First-principles data

crystal & space group & system & theory & remark & result \\
\hline
(0001) face of 4H-SiC with each surface silicon capped by a single OH group & - & band of the bend of OH bonded to Hf and Si (mixed with the rock of CH3 bonded to N; the lower in wavenumber of 2 such; one mode per cell) at the reacting site after the step O-H* + Hf(NMe2)4 → O-Hf(NMe2)3* + HNMe2, 1.0 nm² per periodic cell & rev-vdW-DF2 & an idealized termination; the product may have lower forms & ω_harm 1072 1/cm \\
reaction Sc(Me-amd)3* → Sc(CH3NC(CH3)NCH2)(Me-amd)2* + H* on Al/Sc-terminated Al3Sc(111) precovered with 6.9 H per nm² & - & 2.03 nm² cell, Me-amd: N,N'-dimethylacetamidinate & harmonic transition-state theory on optB88-vdW//rev-vdW-DF2 & the same calculation in rev-vdW-DF2 missed its lab check on clean surfaces' barriers; the layer rearranges into a higher form than its reference, and a lower one may exist; the search may have missed a lower arrangement of the layer; may be too fast, as any rise to the separated fragments isn't counted & lg(k_fwd/s⁻¹) at 200 °C 2.3; lg(k_fwd/s⁻¹) at 300 °C 4.2; lg(k_fwd/s⁻¹) at 400 °C 5.6; log10 of the unblocked reaction probability per gas-surface encounter at 300 °C (no blocking by the layer) -0.5 \\
Si2N2O on Si(001) & - & N atom (bonded to 3 Si at 1.74 to 1.80 Å; 1.5 Å from the defect's centre; 4.6 Å into the amorphous Si2N2O from the interface) at an N vacancy (charge +1; 4.6 Å into the amorphous Si2N2O from the interface) in a stack & HSE06 & one small model of the interface & ground-state intrinsic atomic orbital (IAO) charge on the nitrogen atom -1.09 e \\
Ga on Ti's site in amorphous TiSi & - & mean over sites & r2SCAN & not checked against measurements; a learned potential made the glass & ΔE_sub, reference: bulk Ga, bulk Ti 1.38 eV \\
ordered Hf0.5Zr0.5O2 & Pc & hafnium-site yttrium adjacent to hafnium-site scandium (Y_Hf–Sc_Hf), polar orthorhombic phase, Hf and Zr in alternate (001) planes, charge 0, atom: Y with 7 O at 2.16 to 2.35 Å, part of the defect & PBEsol ΔSCF on r²SCAN geometries & such values missed their lab check, which had only other elements & Y 3d XPS chemical shift vs. Y on the Hf site (q = -1) -0.02 eV \\
unsupported (-111) nanosheet comprising 6 cationic layers of m-ZrO2 (P21/c) & - & 2 × H2O on each surface, 2 Al replacing Zr with 1 O vacancy per 44 Å², dopants in the midplane layers & r²SCAN on r²SCAN+rVV10 geometries & not checked against measurements; sensitive to the arrangement of H & magnitude of the dopant-induced change in the vacuum potential step across the slab 0.01 eV \\
clean anatase TiO2(101) & - & C atom (bonded to 2 F and C; one of 2 alike) of intact adsorbed hexafluorobutadiene, surface coverage 0.86 nm⁻² & HSE06 ΔSCF on r²SCAN+rVV10 geometries & not checked against measurements; at best metastable, as a reacted form is lower; less sure, as electrons probably drifted into a level that the hole pulls down & C 1s binding energy shift relative to C bonded to 2 F and C in gas-phase C4F6 -0.19 eV \\
m-hafnium(IV) oxide & - & nitrogen interstitial adjacent to hafnium-site titanium (N_i–Ti_Hf), spin state with total moment 0 μB for defect charge +3 and 1 μB for defect charge +2, metastable form of the defect at charge +2 & r²SCAN + one-dimensional multiphonon theory with HSE06 coupling & it has rearranged away from the named sites; from an extrapolated curve; other routes probably dominate; depends on where the coupling is taken; such values missed their lab check badly, and real capture can be far faster & σn(T = 300 K) for direct multiphonon capture of an electron at a defect of charge +3 1.2e-17 cm² \\
CdSe:Al (wurtzite, P6₃mc) with Al replacing 2.78% of the Cd atoms (4.9×10²⁰ cm⁻³) & - & ordered neutral dopants, lattice constants fixed at pristine r2SCAN+rVV10 values & r2SCAN & not checked against measurements & average relative lattice constant change expected on relaxing the supercell -0.038 %; lattice strain Δc/c₀ at zero stress 0.074 %; lattice strain ε⊥c for an unconstrained cell -0.094 %; doping-induced linear strain coefficient β (ε = βN) -0.78 Å^3; theoretical Eg(strained) − Eg(unstrained) for the dopant-induced lattice strain alone -0.001 eV \\
amorphous In-Ga oxide (In:Ga = 1:1) & - & O atom (bonded to 1 In and 2 Ga; 2.69 Å from the defect) at an O vacancy with one H 3.2 Å away (charge -1; as H on metal; the missing O was bonded to 3 In and 1 Ga; the metals nearest to the vacant site are Ga at 1.7 Å, In at 1.8 Å, In at 2.5 Å, Ga at 3.6 Å and Ga at 3.7 Å) & HSE06 on r²SCAN geometries & such values missed their lab check; a learned potential made the glass; metals trap two of the electrons, and in HSE06 such forms are almost never as stable as charge +1 & ¹⁷O NMR quadrupolar coupling parameter C_Q 4.13 MHz \\
ordered In0.25Al0.75As & P-43m & arsenic-site sulfur (S_As), ordered alloy & r²SCAN with HSE06 band edges & a charge may not be stable; this method missed its lab check & trap level Et − Ev (+/-) 2.08 eV; trap depth Ec − Et (+/-) 0.07 eV \\
a-GaZnO (Ga:Zn = 1:5) & - & H atom (of a hydroxyl; nearest O at 0.966 and 2.23 Å; its O has Zn at 1.99 Å (which has 4 O), Zn at 2.03 Å (4 O), Zn at 2.31 Å (5 O)) at an O vacancy holding two H (charge +2; as one H on metal and a hydroxyl; the missing O was bonded to 4 Zn; nearest metals Zn at 1.9 Å, Zn at 1.9 Å, Zn at 2.3 Å, Zn at 2.9 Å and Zn at 3.1 Å) & HSE06 on r²SCAN geometries & such values missed their lab check, which had only other elements; a learned potential made the glass & ²H quadrupolar coupling constant (C_Q) 0.307 MHz; asymmetry parameter of the nuclear quadrupole interaction 0.06 \\